Simulation summary

trigonal GeLiP [P3m1, No. 156]
functional: PET-OMat-S+D3(BJ) (machine-learned potential)
wavenumber of the lowest-lying optical phonon at the Brillouin zone centre (negative if imaginary): 165.9 1/cm